Calculated properties

compound & space group & functional & result \\
\hline
Ba3NiTa2O9 & P-3m1 & r2SCAN+U & maximum on-site magnetic moment 1.74 μ_B; magnetic polarization J 0.00 T; energy by which FM order is favored over the best competing order -1 meV per magnetic atom \\
RuZrRhYTe$_{2}$ & No. 160 & DFT-PBEsol & shear modulus G 57 GPa; Young's modulus 150 GPa \\
Y6Ni23 & R3m & DFT (r2SCAN) & enthalpy of formation -0.29 eV per atom \\
zirconium indium nitride (Zr$_{4}$In$_{2}$N) & No. 141 & DFT (r2SCAN) & V/N 19.6 Å³/atom \\